formula	case	functional	remark	shortest bond length Sn-O [Å]	longest bond length Sn-O [Å]	bond length Sn-Cl (to the adsorbate) [Å]
clean rutile SnO2(110)	surface Sn atom (bonded to 5 O, and to Cl of the adsorbate; 1.3 Å below the adsorbate-free surface's top heavy atom; one of 2 alike) beside the adsorbed product of the step MoO2Cl2 → MoO2Cl* + Cl*, adsorbed at an areal density of 0.78/nm²	r²SCAN+rVV10	the product may have lower forms	2.07	2.12	2.35